With PBEsol+D3, we obtain for Sb₂SSeTe (C2/m) (ε_biax = -3% in the (100) plane, all other strains zero) a calculated band gap of 0.0 eV.